Calculated properties

crystal; space group; case; experiment; method; remark; E_surf [J/m²]
BiAs (bismuth arsenide); C2/m; (100) face, 7.2 Å thick layer; -; PBE; doubtful: it includes the strain energy of another functional's geometry; 0.12
cubic aluminum antimonide; -; (110) face, 8.8 Å thick layer; -; PBEsol; doubtful: it includes the strain energy of another functional's geometry; 0.63
zincblende zinc(II) selenide; -; (110) face, 10.1 Å thick layer; surface energy = 0.6 J/m² ((110) face, fracture energy, fracture experiments); PET-OMat-S (machine-learned potential); -; 0.31
AlCoAg; I4mm; (100) face, 7.2 Å thick layer; -; RPBE; doubtful: it includes the strain energy of another functional's geometry; 1.61
Al2ScLaO6; Imm2; (100) face, 5.3 Å thick layer; -; MACE-MPA-0+D3(BJ) (machine-learned potential); doubtful: the cells may differ in a second way, such as a distortion that only some of them made, so their differences needn't come from the stated change; 1.41
MnFeCo; P3m1; (11-20) surface, 6.1 Å film; -; MEAM (force field); -; 1.98
GaRuZrMg; F-43m; (110) face, 4.5 Å thick layer; -; PBE; doubtful: it includes the strain energy of another functional's geometry; 1.38
Ge2BiSbTe5; Cm; (010) surface, 12.1 Å film; -; PET-OMat-S (machine-learned potential); -; 0.06
InGaAl2N4; I-4; (100) surface, 9.1 Å film; -; PBE; doubtful: it includes the strain energy of another functional's geometry; 2.44
CoPtNi; I4mm; (110) surface, 9.3 Å film; -; r2SCAN; doubtful: it includes the strain energy of another functional's geometry; 2.22
zincblende cuprous chloride; -; (110) face, 9.4 Å thick layer; -; LDA; doubtful: it includes the strain energy of another functional's geometry; 0.16
Pt4Pd2Ge3; Amm2; (010) face, 17.4 Å thick layer; -; PET-MAD-S 1.6 (machine-learned potential); -; 1.37
dhcp elemental silver; -; (0001) face, 16.3 Å thick layer; Ag (Fm-3m): mean surface energy = 1.14 J/m² (crystal-vapor); WC; doubtful: it includes the strain energy of another functional's geometry; 1.00
quartz (silicon dioxide); P3121; (0001) face, 10.9 Å thick layer; SiO2 (quartz, P3121): mean surface energy = 0.78 J/m² (powder); MACE-MPA-0 (machine-learned potential); -; 2.20
TiNbRu2; P4/mmm; (110) surface, 8.6 Å film; -; PBE; doubtful: it includes the strain energy of another functional's geometry; 2.18
BiIn2Ag3O6; C2/m; (010) face, 5.1 Å thick layer; -; PET-OMAD-S (machine-learned potential); -; 0.89